Computed values

* Pb3HgTe4 (P4/mmm): DFT-LDA formation energy -0.26 eV per atom
* ordered Sn$_{0.75}$Ge$_{0.25}$O$_2$ (C222, No. 21): SevenNet-l3i5+D3(BJ) (machine-learned potential) formation energy -1.63 eV per atom
* Zr$_3$TiSe (Pm-3m, No. 221): MACE-MPA-0 (machine-learned potential) formation energy 0.07 eV per atom
* Mo$_6$InSi (P4/mmm, No. 123): DFT (PBEsol) formation energy 0.12 eV per atom
* C$_{18}$H$_4$F$_4$N$_4$O$_4$ (P-1, No. 2): r2SCAN+D4 formation energy -0.34 eV per atom
* Mg$_4$Pd$_3$In (P4/mmm, No. 123): DFT (PBEsol) formation energy -0.56 eV per atom
* Re$_5$Ag$_3$ (Cmm2, No. 35): DFT (r2SCAN) formation energy 0.46 eV per atom
* PdPt$_2$Sb$_2$ (R-3m, No. 166): SevenNet-0 (machine-learned potential) formation energy -0.41 eV per atom